Computed values

Within r2SCAN, CsMgAgS₂ (#67) (+3% equibiaxial strain in (010)) (remark: without LO-TO splitting) is found to have a highest Γ-point phonon frequency of 372 cm-1.
Ca₃SeC₃ (#187) (ε_[0001] = -2.25%, uniaxial) was studied in SevenNet-l3i5 (machine-learned potential) (remark: without LO-TO splitting), where its highest Γ-point phonon frequency equals 1758 cm-1.
aluminium niobate (AlNbO₄) (#216) was studied in PBEsol (remark: without LO-TO splitting), where its highest Γ-point phonon frequency equals 1031 cm-1.
Within r2SCAN, In₄P₃As (#156) (remark: without LO-TO splitting) is found to have a highest Γ-point phonon frequency of 332 cm-1.
Within PET-OMAD-S (machine-learned potential), RbY₂CsS₄ (#187) (remark: without LO-TO splitting) is found to have a highest Γ-point phonon frequency of 306 cm-1.
Within HSE06, SrCr₂C₂ (#139) (+1% equibiaxial strain in (001), other strain components zero) (remark: without LO-TO splitting) is found to have a highest Γ-point phonon frequency of 572 cm-1.
Mg₂Zn₂S₃Te (#160) (+1.5% equibiaxial strain in (0001), other strain components zero) was studied in PBEsol (remark: without LO-TO splitting), where its highest Γ-point phonon frequency equals 378 cm-1.
Within r2SCAN, LaSc₂LuO₆ (#156) (remark: without LO-TO splitting) is found to have a highest Γ-point phonon frequency of 654 cm-1.
CdNi2Ga (P4/mmm) was studied in HSE06 (remark: without LO-TO splitting), where its highest Γ-point phonon frequency equals 221 cm-1.
HfZn₃ (#221) was studied in PET-OMat-S (machine-learned potential) (remark: without LO-TO splitting), where its highest Γ-point phonon frequency equals 183 cm-1.
MgCdHg₂Te₄ (#6) was studied in PBEsol (remark: without LO-TO splitting), where its highest Γ-point phonon frequency equals 243 cm-1.
Be₄ZrTi (#71) (+0.5% equibiaxial strain in (001)) was studied in PET-MAD-S 1.6 (machine-learned potential) (remark: without LO-TO splitting), where its highest Γ-point phonon frequency equals 608 cm-1.
Within MACE-MPA-0 (machine-learned potential), titanium(IV) selenide (TiSe₂) (#61) (remark: without LO-TO splitting) is found to have a highest Γ-point phonon frequency of 220 cm-1.
Within PET-OMAD-S (machine-learned potential), Sn₃Ge₃C₂ (#160) (remark: without LO-TO splitting) is found to have a highest Γ-point phonon frequency of 658 cm-1.
Ca₂CdO₃ (#71) was studied in MACE-MPA-0 (machine-learned potential) (remark: without LO-TO splitting), where its highest Γ-point phonon frequency equals 394 cm-1.
Within LDA, BSeCl (Amm2) (+2% uniaxial strain along [010], other dimensions held) (remark: without LO-TO splitting) is found to have a highest Γ-point phonon frequency of 990 cm-1.
LaTi₂Ni (#123) was studied in PBEsol (remark: without LO-TO splitting), where its highest Γ-point phonon frequency equals 229 cm-1.
Mg2Zn3S3Te2 (R3m) (+2% uniaxial strain along [1-100]) was studied in PET-OMat-S (machine-learned potential) (remark: without LO-TO splitting), where its highest Γ-point phonon frequency equals 346 cm-1.
Within PBEsol, Li₅PS (#123) (remark: without LO-TO splitting) is found to have a highest Γ-point phonon frequency of 483 cm-1.
BeCu₂BrCl₃ (#8) (-1.6% equibiaxial strain in (010)) was studied in HSE06 (remark: without LO-TO splitting), where its highest Γ-point phonon frequency equals 551 cm-1.
Ge5Si3 (R3m) was studied in HSE06 (remark: without LO-TO splitting), where its highest Γ-point phonon frequency equals 415 cm-1.
Within PBEsol, B3 magnesium telluride (+1.6% equibiaxial strain in (001)) (remark: without LO-TO splitting) is found to have a highest Γ-point phonon frequency of 237 cm-1. In the lab, unstrained MgTe (phase not stated) shows a zone-centre TO phonon of 235 cm⁻¹ (300 K, Raman spectroscopy).
Ba₂SrSb₂ (#164) was studied in vdW-DF2 (remark: without LO-TO splitting), where its highest Γ-point phonon frequency equals 111 cm-1.
CaSiTeO₆ (#188) (ε_[0001] = +1.5%, uniaxial) was studied in r2SCAN (remark: without LO-TO splitting), where its highest Γ-point phonon frequency equals 826 cm-1.
AgScZr₂ (#25) was studied in PBEsol (remark: without LO-TO splitting), where its highest Γ-point phonon frequency equals 204 cm-1.
Ba2BeN2 (I4/mmm) was studied in PBEsol+D3(BJ) (remark: without LO-TO splitting), where its highest Γ-point phonon frequency equals 1211 cm-1.
Within PET-OMat-S (machine-learned potential), W₂MoGeC₄ (#156) (cell parameters taken from W₂MoSiC₄) (remark: without LO-TO splitting) is found to have a highest Γ-point phonon frequency of 726 cm-1.
Within PBEsol, ScMo₅ (#12) (+1.5% equibiaxial strain in (001), other strain components zero) (remark: without LO-TO splitting) is found to have a highest Γ-point phonon frequency of 281 cm-1.
Within HSE06, NaNiCl₃ (#148) (remark: without LO-TO splitting) is found to have a highest Γ-point phonon frequency of 264 cm-1.
Ga₃P₂As (#119) (-3% equibiaxial strain in (001)) was studied in GFN1-xTB (tight binding) (remark: without LO-TO splitting), where its highest Γ-point phonon frequency equals 346 cm-1.
HgBeZnTe3 (P3m1) was studied in PET-MAD-S 1.6 (machine-learned potential) (remark: without LO-TO splitting), where its highest Γ-point phonon frequency equals 461 cm-1.
Within PET-OMat-S+D3(BJ) (machine-learned potential), In3Al2P2As3 (R3m) (+1% biaxial strain in the (0001) plane) (remark: without LO-TO splitting) is found to have a highest Γ-point phonon frequency of 433 cm-1.